First-principles data

r2SCAN run on antipolar Pbca phase of ZrO₂ with 6.25% Si substitution on the cation sublattice, clamped to the polar phase's (001) plane at +1% biaxial strain, in its own lowest orientation, one quasi-random Zr30Si2O64 cell (remark: not checked against measurements) finished: energy relative to the monoclinic film = 97.5 meV per formula unit
PBEsol run on silicon-doped tetragonal-phase Hf₀.₅Zr₀.₅O₂ (P42/nmc), doping level 6.25% of cation sites, clamped to the polar phase's (111) plane at +1% biaxial strain, in its own lowest orientation, one quasi-random Hf15Zr15Si2O64 cell (remark: the same calculation in r2SCAN+rVV10 missed its lab check; the monoclinic phase is strongly distorted; the tetragonal cell is distorted, and is tetragonal only on average) finished: energy relative to the monoclinic film = -54.0 meV per formula unit